zinc-blende GaAs (space group #216), vacancy on the arsenic sublattice neighboring a vacancy on the gallium sublattice, charge +1, spin 1/2, about Cs symmetry, nucleus: As with 3 Ga at 2.41 to 2.44 Å, 3.63 Å from the atom with the most spin, mean of 2 alike by DD-PBE0 on HSE06 geometries (remark: sensitive to the k-mesh) -> arsenic-75 quadrupolar coupling constant CQ -49.5 MHz, integrated spin magnetization in the atom's Voronoi volume 0.055 electrons
α-quartz SiO2, arsenic on the silicon site neighboring an interstitial fluorine atom, charge -1, spin 1/2, about C1 symmetry, nucleus: As with 4 O at 1.77 to 1.86 Å and 1 F at 1.84 Å, part of the defect and with the most spin by PBEsol on HSE06 geometries (remark: this charge is never the stable one) -> arsenic-75 quadrupolar coupling constant CQ -54.6 MHz, integrated spin magnetization in the atom's Voronoi volume 0.394 electrons
wurtzite AlN (space group P63mc), As on Al's site, charge -1, spin 1/2, about Cs symmetry, nucleus: As with 2 N at 1.95 Å, part of the defect and with the most spin by r²SCAN on HSE06 geometries (remark: this charge is never the stable one) -> arsenic-75 quadrupolar coupling constant CQ -177 MHz, integrated spin magnetization in the atom's Voronoi volume 0.459 electrons
beta-Si3N4 (space group P63/m), As on N's site, charge -3, spin 1/2, on the N site with 3 Si at a mean 1.74 Å, about C1 symmetry, nucleus: As with 2 Si at 2.28 to 2.33 Å, part of the defect and with the most spin by DFT-HSE06 (remark: this charge is never the stable one) -> arsenic-75 quadrupolar coupling constant CQ -94.2 MHz, EFG asymmetry parameter η 0.57, integrated spin magnetization in the atom's Voronoi volume 0.245 electrons, s-orbital spin population in the atom's PAW sphere 0.001 electrons, spin-up minus spin-down p occupation in the atom's PAW sphere 0.149 electrons, integrated d spin density inside the atomic PAW sphere -0.001 electrons
diamond cubic Si (space group Fd-3m), As on Si's site next to Zn on Si's site, charge +1, spin 1, about C3v symmetry, nucleus: As with 3 Si at 2.39 Å and 1 Zn at 2.44 Å, part of the defect, 2.44 Å from the atom with the most spin by DD-PBE0 on HSE06 geometries (remark: the ground state is unsure; probably depends on the cell's size) -> arsenic-75 quadrupolar coupling constant CQ -101 MHz, integrated spin magnetization in the atom's Voronoi volume 0.011 electrons
4H-SiC, arsenic on the silicon site neighboring a vacancy on the silicon sublattice, 4H polytype, charge -2, spin 1/2, on the quasi-cubic site of Si and the quasi-cubic site of Si, about C1 symmetry, nucleus: As with 4 C at 1.81 to 1.96 Å, part of the defect, 4.87 Å from the atom with the most spin by PBEsol on HSE06 geometries -> arsenic-75 quadrupolar coupling constant CQ -79.1 MHz, integrated spin magnetization in the atom's Voronoi volume 0.002 electrons
α-Al2O3 (space group R-3c), As on Al's site, charge -3, spin 1/2, about C1 symmetry, nucleus: As with 2 O at 1.99 to 2.01 Å, part of the defect and with the most spin by DFT-HSE06 (remark: this charge is never the stable one; the sign means little, as η is near 1) -> arsenic-75 quadrupolar coupling constant CQ -447 MHz, EFG asymmetry parameter η 0.99
monoclinic HfO2, arsenic on the oxygen site, charge 0, spin 1/2, on the O site with 3 Hf at a mean 2.08 Å, about C1 symmetry, nucleus: As with 4 Hf at 2.46 to 2.79 Å and 3 O at 2.59 to 2.79 Å, part of the defect and with the most spin by r²SCAN on HSE06 geometries (remark: this charge is never the stable one) -> arsenic-75 quadrupolar coupling constant CQ 261 MHz, integrated spin magnetization in the atom's Voronoi volume 0.559 electrons
wurtzite ZnO (space group P63mc), As on Zn's site, charge +2, spin 1/2, about C3v symmetry, nucleus: As with 4 O at 1.79 to 1.86 Å, part of the defect and with the most spin by PBEsol on HSE06 geometries (remark: this charge is never the stable one) -> arsenic-75 quadrupolar coupling constant CQ -13.5 MHz, integrated spin magnetization in the atom's Voronoi volume 0.176 electrons
monoclinic ZrO2 (space group P21/c), As on O's site, charge 0, spin 1/2, on the O site with 3 Zr at a mean 2.09 Å, about C1 symmetry, nucleus: As with 4 Zr at 2.49 to 2.83 Å and 3 O at 2.60 to 2.81 Å, part of the defect and with the most spin by r²SCAN on HSE06 geometries (remark: this charge is never the stable one) -> arsenic-75 quadrupolar coupling constant CQ 255 MHz, integrated spin magnetization in the atom's Voronoi volume 0.550 electrons